Calculated properties

At the SevenNet-0 (machine-learned potential) level, Al5Ni3 (space group Cmmm, orthorhombic) shows a formation energy per atom of -0.5 eV atom⁻¹.
At the GGA-PBEsol level, K2Mn2SSeTe (space group Cm, monoclinic) shows a formation energy per atom of -0.7 eV atom⁻¹.
According to r²SCAN, BaZnAsF (space group P4/nmm) has a formation energy per atom of -2.1 eV atom⁻¹.
According to TPSS, Hf2Mo3N6Zr (space group P-62m, hexagonal) has a formation energy per atom of -1.0 eV atom⁻¹.
At the MACE-MPA-0 (machine-learned potential) level, LuRbTe2 (space group P63/mmc, hexagonal) shows a formation energy per atom of -1.4 eV atom⁻¹.
According to r2SCAN+D3(BJ)-ATM, OSSr (space group Imm2, orthorhombic) has a formation energy per atom of -2.0 eV atom⁻¹.
At the SCAN level, AuMoZr2 (space group P4/mmm, tetragonal) (remark: doubtful: it includes the strain energy of another functional's geometry) shows a formation energy per atom of -0.5 eV atom⁻¹.
According to r2SCAN-L, Cu3AsS3Se (space group Aem2) (remark: doubtful: it includes the strain energy of another functional's geometry) has a formation energy per atom of -0.2 eV atom⁻¹.